compound & case & method & remark & baseline mean ICOHP per surviving O–Y back bond, prior to modification, surface O that goes on to bond 1 added H [eV] & bond-averaged ICOHP for intact back bonds from surface O with 1 added H to neighboring Y, after modification [eV] \\
\hline
HBr/Y$_{2}$O$_{3}$(111) (bixbyite phase, coverage 3.1 nm⁻², clean starting surface) & 1.94 nm² cell & r²SCAN+rVV10 & a rebuilt layer, which a real surface needn't reach; from a provisional projection & -4.46 & -2.69 \\